Zr₂Pt₂In [P4/mbm, no. 127]
functional: DFT (r2SCAN)
real part ε1 of the complex permittivity for 633 nm light: 3.6
imaginary dielectric function ε2(633 nm): 17